According to HSE06, a neutral calcium-on-gold antisite defect (Ca(Au)) (5-fold site) in Ca2Au3InGa4 [P-4m2] (30-site supercell, all Δμ = 0 relative to the elemental phases) (remark: doubtful: it includes the strain energy of another functional's geometry) has an energy of formation of 2.34 eV.
At the PET-OMat-S (machine-learned potential) level, NaRhSe2 [R-3m] shows a bulk elastic modulus of 53 GPa.
At the r2SCAN level, a (110) slab of Fr3FeF6 [Fm-3m] (10.1 Å thick film) shows an E_vac − E_VBM of 5.53 eV.
According to PET-OMat-S (machine-learned potential), a (100) slab of D022 VAl3 (5.6 Å thick film) has a γ_surf of 1.84 J/m².
According to PBEsol, a neutral cesium vacancy (V(Cs)) (site 2 of 2) in ordered Cs0.6Li0.4Br [Imm2] (30-site supercell, all Δμ = 0 relative to the elemental phases) (remark: doubtful: it relaxed to a cell whose proportions differ from the given one's by over 8%) has an energy of formation of 4.60 eV.
According to M06-SX, Mo substituting for Si (site 1 of 3) in BaSi2 [Pnma] (1 in 16) (remark: doubtful) has a calculated largest gap near EF of 0.561 eV, a calculated HOMO-LUMO gap of 0.561 eV and a cell spin magnetic moment of 2 Bohr magnetons. In the lab, undoped BaSi2 (orthorhombic BaSi2 type, Pnma) shows a band gap of 1.3 eV (300 K, indirect).
At the HSE06 level, a (101) slab of ordered MgIn0.8Al0.2 [P4/mmm] (9.4 Å thick film) shows a vacuum work function of 3.84 eV.
At the HSE06 level, Cu substituting for In in In2S3 [R-3c] (1 in 12) (remark: doubtful) shows a calculated largest gap near EF of 0.873 eV. Measurements on undoped In2S3 (β, I41/amd) find a band gap of 2.0 eV.
According to PBEsol, a (10-10) slab of Sr2LaTe3 [P-3m1] (11.9 Å thick film) has a γ_surf of 0.80 J/m².
At the HSE06 level, aluminum on the boron site (Al(B)) in LaIr4B4 [P4_2/n] (1 out of 16) shows a substitutional energy of 0.44 eV.
At the optB88-vdW level, Hf3Zr3TiN7 [I4mm] shows a density of electronic states g(E) within roughly 0.4 eV on either side of the Fermi level of 0.346 states/eV per atom.
According to PBEsol, a (001) slab of Y2O3 (around 13 angstroms thick, outermost yttrium swapped out for scandium) has an average nearest-neighbour interatomic distance of 2.134 Å, a z_max − z_min of the atomic positions of 11.43 Å and a nearest-neighbour distance from a substitution site to the rest of the slab of 1.960 Å.
According to HSE06, a (100) slab of Cd5HgTe6 [C2] (13.8 Å thick film) has a calculated band gap of 1.74 eV.
According to PBEsol, ordered TiCuAl5.5Ga0.5 [P1] (close dopant pair) (remark: doubtful: the cells may differ in a second way, such as a distortion that only some of them made, so their differences needn't come from the stated change) has a pairwise interaction energy ΔE_int (positive = repulsive) of -0.133 eV.
According to LDA, a (110) slab of Y4ZnAl3 [P4/mmm] (7.5 Å thick film) (remark: doubtful) has a density of electronic states g(E) within roughly 0.2 eV on either side of the Fermi level of 1.037 states/eV per atom.
At the HSE06+D3(BJ) level, a neutral tungsten-on-niobium antisite defect (W(Nb)) in NbWS4 [P1] (36-site supercell, all Δμ = 0 relative to the elemental phases) (remark: doubtful: it includes the strain energy of another functional's geometry) shows an energy of formation of 0.84 eV.